Task: estimate the r2SCAN+rVV10 result for wurtzite GaN co-doped with Li (8.33% of cation sites) and P (8.33% of cation sites) (fully relaxed, one Ga40Li4P4N48 SQS, uniform switching through the layered hexagonal (P6_3/mmc) structure) (remark: not checked against measurements).
Answer: polarisation switching barrier 360.5 meV per formula unit, energy of the polarization-reversed state with respect to the starting state, for a fixed dopant arrangement 8.9 meV per formula unit and half the switched polarization along c 136.4 μC/cm2